First-principles data

As measured, LiAlO2 (phase not stated) has a formation enthalpy of -1189.6 kJ/mol (298 K). We ran BEEF-vdW on lithium aluminate [No. 122] (compare: structure) and found that its E_f (BEEF-vdW) is -2.768 eV per atom, its σ(ΔEf) over the BEEF-vdW ensemble is 0.331 eV per atom, its uncertainty in the energy above the trial's reported lower-energy polymorph is 40 meV/atom and its fraction of the ensemble placing it below the lower-energy structure in its trial report is 68 %.